compound  space group  method  remark  energy of mixing from Hf2S2TeSe and Mo2S2TeSe in the Imm2 structure [meV/atom]
HfMo3S4Te2Se2  Cm  HSE06  doubtful: it includes the strain energy of another functional's geometry  27.49